DFT results

r2SCAN gives Hf2Rh3Al9 (C2/c) a nearest neighbours (Rh–Al) of 2.46 Å and a nearest neighbours (Hf–Al) of 2.91 Å.

r2SCAN predicts that TiTaN2 (P4/mmm) has a unscreened plasma energy of free electrons of 9.60 eV, a least unscreened plasma energy over polarisations of 9.49 eV, a lowest plasmon of 3.65 eV, a width of clear window above plasmon of 0.00 eV, a plasmonic quality −ε1/ε2 at 633 nm of 4.9 and a sunlight absorbed by an opaque piece of 12 %.

r2SCAN+U gives PuTiO3Cl (C2/m) a formation energy of -3.3 eV per atom.

r2SCAN predicts that Ce6Mg23Sn intermetallic (Fm-3m) has an electrons per atom (filled shells, Sn 5p) of 3.0 and a band centre from the Fermi level (filled shells, Sn 5p) of -1.40 eV.

r2SCAN predicts that PtAuIn intermetallic (Pmc2_1) has a resistivity times mean free path along worst axis of 23.9 ×10⁻¹⁶ Ω m².

r2SCAN+U predicts that the sodium manganese vanadium oxide Na6Mn2V4O15 (P2/c) has an electron density of states mass of 7.9 m_e, an effective density of conduction states at 300 K of 5.5e+20 per cm³, a distance to the next conduction band of its spin of 0.00 eV, a distance to the conduction bottom of the other spin of 0.07 eV, a hole mass of 5.7 m_e and a hole density of states mass of 7.7 m_e.

r2SCAN+rVV10 gives CsTl2PaI8 (P2/m) a volume of 46 Å³ per atom.

r2SCAN predicts that Ti5VCo4 (P4/mmm) has a resistivity times mean free path along worst axis of 30.6 ×10⁻¹⁶ Ω m² and a spin polarisation of current of 25 %.

r2SCAN gives La2AuAl2 (C2/m) a plasma frequency of 2.39 eV, a rms Fermi velocity of 2.72 ×10⁵ m/s, a resistivity times mean free path of 25.8 ×10⁻¹⁶ Ω m², a lowest plasma frequency of 2.16 eV, a highest plasma frequency of 2.55 eV and a resistivity times mean free path along best axis of 21.5 ×10⁻¹⁶ Ω m².

r2SCAN+rVV10 gives the thallium indium chloride TlIn5Cl6 (C2/m) a computed least direct gap of 1.53 eV and a computed band gap with spin-orbit coupling of 1.33 eV.

r2SCAN+rVV10 shifted to the HSE06 gap gives the thallium mercury uranium sulfide Tl2HgUS4 (P2/m) a refractive index at long wavelengths of 2.87, an electronic permittivity of 8.24, a refractive index at 589 nm of 3.29, a birefringence at long wavelengths of 0.186, a birefringence at 589 nm of 0.622 and an onset of direct absorption at 1 per μm of 1.41 eV.

r2SCAN predicts that the yttrium gallium iridium oxide YGaIrO6 (P-31c) has a volume of 12 Å³ per atom.